Computed values

Q: What does a collision-limit estimate on r²SCAN-D4//PBE0-D3(BJ) give for the gas-phase reaction ReCp(CO)2(PEt3) → ReCp(CO)(PEt3) + CO (remark: not checked against measurements)?
A: The log10 of an upper bound on the high-pressure rate constant in s⁻¹ (200 °C) is -17.4, the log10 of an upper bound on the high-pressure rate constant in s⁻¹ (300 °C) is -11.2 and the log10 of an upper bound on the high-pressure rate constant in s⁻¹ (400 °C) is -6.8.